cubic Ac$_{4}$Se$_{3}$SCl$_{4}$ [P-43m, cubic] by LAK (remark: doubtful: it includes the strain energy of another functional's geometry) => mixing energy relative to AcSCl and AcSeCl in the F-43m structure 2.481 meV atom⁻¹
cubic Ac$_{4}$SeS$_{3}$Cl$_{4}$ [P-43m, cubic] by LAK (remark: doubtful: it includes the strain energy of another functional's geometry) => mixing energy relative to AcSCl and AcSeCl in the F-43m structure 2.900 meV atom⁻¹